First-principles data

[r2SCAN-D4//ωB97X-D3(BJ)] gas-phase dissociative ionization e⁻ + SnMe3(CF3) → SnMe3 + CF3⁺ + 2 e⁻ (remark: not checked against measurements): thermochemical onset at 0 K = 11.91 eV